First-principles data

[DFT (r2SCAN)] CsAlO2 (space group Fd-3m): hull distance = 0.0 meV/atom, atomisation energy per atom = 5.26 eV atom⁻¹, crystallographic density Dx = 4.75 g/cc
[r2SCAN+U] NiMnF6 (space group R-3), absolute temperature 300 K: percentage ratio of third-order to harmonic forces under classical thermal sampling = 17, four-phonon percentage of the total scattering rate of heat-carrying phonons = 9, percentage of lattice thermal conductivity from wave-like tunnelling = 3
[r2SCAN+SOC] HgCd2SeS2 (space group Cmc2_1) (remark: The undoped crystal's own electrons and holes change the coefficient by 10 μV/K or more up to 10¹⁸ per cm³ at 900 K, and the second set's often at heavier doping and lower temperature too. Those values hang on the gap, and on giving electrons and holes the same relaxation time. r2SCAN usually makes a gap too narrow. HSE06 gives these bands a gap of 1.34 eV): σaa/τ at zero doping and T = 600 K = 0.0014 ×10¹⁸ per Ω m s, σaa/τ at zero doping and T = 900 K = 0.039 ×10¹⁸ per Ω m s, undoped electrical conductivity over relaxation time along the b axis at 600 K = 0.0014 ×10¹⁸ per Ω m s, undoped electrical conductivity over relaxation time along the b axis at 900 K = 0.038 ×10¹⁸ per Ω m s, σcc/τ at zero doping and T = 600 K = 0.0015 ×10¹⁸ per Ω m s, σcc/τ at zero doping and T = 900 K = 0.040 ×10¹⁸ per Ω m s
[r2SCAN+U] SrFe3O(PO4)3 (space group P2_1/m), absolute temperature 300 K: median mean free path of heat-carrying phonons = 18 nm, median speed of heat-carrying phonons = 2.7 km s⁻¹, median τph (heat carriers) = 6.4 ps
[r2SCAN and r2SCAN+rVV10] AuCN (space group P6mm): refractive index for light polarized perpendicular to the c axis = 2.500, index of refraction for c-polarized light = 2.510
[DFT (r2SCAN)] SrAl4S7 (space group Pmn21): highest linear electro-optical (Pockels) coefficient = 3.74 pm/V, largest EO figure of merit n³r = 33.6 pm/V, max. EO figure of merit n³r/εr (εr parallel to the field) = 3.02 pm/V
[r2SCAN+SOC] Ga2Se2S (space group Cc), hole-type charge carriers: S at carrier concentration 1e+18 cm⁻³ and T = 300 K = 546 μV/K, S at carrier concentration 1e+19 cm⁻³ and T = 300 K = 350 μV/K, S at carrier concentration 1e+20 cm⁻³ and T = 300 K = 172 μV/K, S at carrier concentration 1e+21 cm⁻³ and T = 300 K = 61 μV/K
[r2SCAN+rVV10 and r2SCAN] artroeite (PbAl(OH)2F3): wavenumber of the most intense infrared band = 3497 1/cm, integrated IR intensity (strongest peak) = 1844 km/mol, total integrated IR intensity = 6045 km/mol, frequency of the highest polar LO mode = 3565 1/cm